Simulation summary

cubic Y2O3 (space group Ia-3), Si on Y's site next to a vacancy of Y, charge -2, C1 symmetry, atom: the defect's Si, with 4 O as neighbours; r2SCAN meta-GGA; on-site force constant along the stiffest axis (all other atoms fixed): 42.6 eV/Å²; on-site force constant along the intermediate principal axis (all other atoms fixed): 34.0 eV/Å²; on-site IFC (softest axis, other atoms fixed): 31.7 eV/Å²
a free-standing (101) film of 5 cation layers cut from tetragonal (P42/nmc) ZrO2, indexed on a 3.6 × 3.6 × 5.2 Å cell, with 1 NH3 taken up on each face per 45 Å² cell; r2SCAN+rVV10 (remark: not checked against measurements); cation layer 1–2 spacing change vs. bulk (layer 1 at surface, avg. of both sides): -0.7 %; cation layer 2–3 spacing change vs. bulk (layer 1 at surface, avg. of both sides): -0.1 %